Computed values

1. AlB2-type YB2 (P6/mmm), Cl substituting for B, 1 in 16: LDA (remark: doubtful: it includes the strain energy of another functional's geometry) substitution energy E_sub 0.26 eV